* wurtzite GaN in P63mc, Pd on Ga's site, charge -1, spin 1, about Cs symmetry, nucleus: Pd with 4 N at 2.14 to 2.16 Å, part of the defect and with the most spin: hybrid DFT (HSE06) (remark: transition-metal guests' couplings missed their lab check; the orbital term is left out, and may be large) isotropic hyperfine constant a_iso of palladium-105 73.2 MHz, dipolar ¹⁰⁵Pd hyperfine coupling constant T (A∥ = A_iso + 2T) -11.6 MHz
* MgO in Fm-3m, Pd on Mg's site, charge -1, spin 1/2, about D4h symmetry, nucleus: Pd with 6 O at 2.24 to 2.38 Å, part of the defect and with the most spin: PBEsol on HSE06 geometries (remark: transition-metal guests' couplings missed their lab check; the orbital term is left out, and may be large) isotropic hyperfine constant a_iso of palladium-105 70.7 MHz, dipolar ¹⁰⁵Pd hyperfine coupling constant T (A∥ = A_iso + 2T) 42.6 MHz